Simulation summary

When the (20-1) surface of ScMg5Pd6 [P2/m] is calculated with r2SCAN meta-GGA (remark: on (20−1), S next to Mg and Pd, H to Pd), the r2SCAN final-state (FS) energy of H₂S split into neighbouring adsorbates is -1.46 eV.